When the recoil ejection of S from the surface of initially bare Mo(100), then modified (added S: 10.1 per nm²) (kick along the outward normal to the S atom, which has 4 S-Mo bonds to the surface and is outermost, 0.79 nm² cell at 0 K, one trajectory after a recoil of 5.7 eV) is calculated with r²SCAN molecular dynamics, the perpendicular kinetic energy E_⊥ of S at 9.22 fs is 4.71 eV, the perpendicular kinetic energy E_⊥ of S at 20.33 fs is 2.93 eV, the perpendicular kinetic energy E_⊥ of S at 35.26 fs is 1.38 eV, the perpendicular kinetic energy E_⊥ of S at 52.57 fs is 0.84 eV, the perpendicular kinetic energy E_⊥ of S at 77.73 fs is 0.51 eV and the perpendicular kinetic energy E_⊥ of S at 111.7 fs is 0.35 eV.